Computed values

Task: estimate the GGA-PBEsol result for the (010) facet of MgCdZn2S4 (space group No. 8) (7.8 Å thin film).
Answer: γ_surf 0.5 J m⁻²

Task: estimate the GGA-PBEsol result for the (100) facet of argutite (GeO2) (6.6 Å thin film).
Answer: γ_surf 1.1 J m⁻²

Q: What does GGA-PBEsol give for Cu2InGaO4 (space group No. 164)?
A: The enthalpy of formation is -1.2 eV/atom.

Q: What does GGA-PBE give for Ti2SnSiO8 (space group No. 119)?
A: The mean electronic dielectric constant ε∞ is 6.386, the zero-frequency electronic refractive index (directional average) is 2.527 and the birefringence n∥ − n⊥ relative to the optic axis is 0.010.

Q: What does GGA-PBEsol give for CsErS4 (space group P4/nbm) (remark: not the ground state)?
A: The ρ is 4.882 g/cc, the average nearest-neighbor distance is 2.453 Å, the a is 5.834 Å, the length of lattice vector c is 8.562 Å and the ⟨dNN⟩ for S is 2.097 Å.

Q: What does r2SCAN+rVV10 give for a (010) film of CaMgSi (roughly 9 angstroms thick)?
A: The ionisation energy is 3.4 eV.

Task: estimate the GGA-PBEsol result for the (010) facet of orthorhombic NiGe (space group No. 62) (5.1 Å thin film).
Answer: near-Fermi-level density of states (DOS, window half-width ≈ 0.4 eV) 0.546 states/eV per atom

Q: What does PET-OMat-S (machine-learned potential) give for Li3MgAg4 (space group No. 229)?
A: The isotropic shear modulus μ (Hill approximation) is 12.90 GPa, the aggregate Young's modulus Y (VRH) is 35.39 GPa, the highest Γ-point phonon frequency of the simulation cell is 312.2 1/cm, the energy relative to the composition-weighted average of MgAg and LiAg in their Pm-3m forms is -1.247 meV/atom and the Poisson's ratio (Voigt–Reuss–Hill average) is 0.372.